Simulation summary

MgCdS2 (Pna21, orthorhombic), (100) facet, 3.5 Å thick film
functional: r2SCAN
electron affinity χ: 3.03 eV

alpha-OsP4 (P21/c), (010) surface, 4.7 Å film
functional: r2SCAN+SOC
electron affinity χ: 5.08 eV